gaseous P(SH)3⁻, doublet, in loosely held pieces, anion of: tris(sulfanyl)phosphine
functional: ωB97X-D3(BJ)
zero point energy (ZPE): 0.775 eV
lowest harmonic vibrational wavenumber: 48 cm^-1
highest normal-mode frequency (harmonic): 2737 cm^-1

gaseous TiCl3⁺, singlet, cation of: titanium trichloride
functional: ωB97X-D3(BJ)
zero point energy (ZPE): 0.127 eV

gaseous SiBrI3, name: bromotriiodosilane
functional: ωB97X-D3(BJ)
zero point energy (ZPE): 0.127 eV
lowest harmonic vibrational wavenumber: 65 cm^-1
highest normal-mode frequency (harmonic): 490 cm^-1

gaseous Ta(NtBu)(NEt2)2⁻, singlet, anion of: (tert-butylimido)bis(diethylamido)tantalum
functional: ωB97X-D3(BJ)
zero point energy (ZPE): 10.967 eV

gaseous RhF(OH)⁻, triplet, anion of: fluoro(hydroxo)rhodium
functional: ωB97X-D3(BJ)
zero point energy (ZPE): 0.353 eV

gaseous As(CF3), name: (trifluoromethyl)arsenic
functional: ωB97X-D3(BJ)
zero point energy (ZPE): 0.372 eV
lowest harmonic vibrational wavenumber: 229 cm^-1
highest normal-mode frequency (harmonic): 1168 cm^-1

gaseous RhCl(CO)3, name: tricarbonylchlororhodium
functional: ωB97X-D3(BJ)
zero point energy (ZPE): 0.714 eV
lowest harmonic vibrational wavenumber: 50 cm^-1
highest normal-mode frequency (harmonic): 2278 cm^-1

gaseous Ru(dmbd)(CO)⁺, doublet, cation of: carbonyl(2,3-dimethylbutadiene)ruthenium
functional: ωB97X-D3(BJ)
zero point energy (ZPE): 4.177 eV

gaseous ZrF4(thf)⁻, doublet, anion of: tetrafluoro(tetrahydrofuran)zirconium
functional: ωB97X-D3(BJ)
remark: the ion is at best metastable
zero point energy (ZPE): 3.439 eV

gaseous SiH(OEt), name: ethoxohydridosilicon
functional: ωB97X-D3(BJ)
zero point energy (ZPE): 2.133 eV

gaseous CH2FCl, name: chlorofluoromethane
functional: ωB97X-D3(BJ)
zero point energy (ZPE): 0.854 eV
lowest harmonic vibrational wavenumber: 390 cm^-1
highest normal-mode frequency (harmonic): 3193 cm^-1

gaseous VO(OMe)2⁺, singlet, cation of: dimethoxooxovanadium
functional: ωB97X-D3(BJ)
zero point energy (ZPE): 2.412 eV

gaseous RuH2(CO)3⁺, doublet, rearranged, cation of: tricarbonyldihydridoruthenium
functional: ωB97X-D3(BJ)
zero point energy (ZPE): 1.119 eV

gaseous In(allyl)Me, name: (allyl)(methyl)indium
functional: ωB97X-D3(BJ)
zero point energy (ZPE): 2.838 eV

gaseous IrHCl2⁺, quartet, cation of: dichlorohydridoiridium
functional: ωB97X-D3(BJ)
zero point energy (ZPE): 0.258 eV

gaseous Zr(vinyl)4, name: tetravinylzirconium
functional: ωB97X-D3(BJ)
zero point energy (ZPE): 4.463 eV